compound & space group & case & functional & remark & result \\
\hline
trigonal BeCdNCl & P3m1, no. 156 & - & GLLB-SC & doubtful & hole mass (harmonic mean over directions) 0.615 m_e \\
cubic YAu$_2$Tl & Fm-3m, no. 225 & - & DFT (r2SCAN) & - & volume 21.8 Å³/atom \\
tetragonal Sr$_5$Co$_2$RuO$_{10}$ & I4/mmm, no. 139 & - & DFT (r2SCAN) & - & largest spin moment on one atom 2.270 μB \\
hexagonal WMo$_2$C$_3$ & P-6m2, no. 187 & external pressure of 3 GPa & PET-OMAD-S (machine-learned potential) & without LO-TO splitting & top optical phonon 734 cm-1 \\
GdS & Fm-3m & +3% biaxial strain in the (11-20) plane, other dimensions held & DFT (PBEsol) & - & theoretical band gap 0.00 eV \\
rhombohedral AuAlSbCl & R3m, no. 160 & external pressure of 1.5 GPa & DFT (r2SCAN) & - & volume 23.4 Å³/atom \\
rhombohedral InSc$_2$AlO$_6$ & R3, no. 146 & - & DFT-LDA & - & volume 10.6 Å³/atom \\
HfSc3 & P-6m2 & - & PET-OMAD-S (machine-learned potential) & - & elastic constant C44 28.75 GPa; Poisson's ratio (Hill average) 0.278; longitudinal speed of sound in a polycrystal 4.127 km/s; transverse speed of sound in a polycrystal 2.287 km/s; elastic Debye temperature 267.0 K \\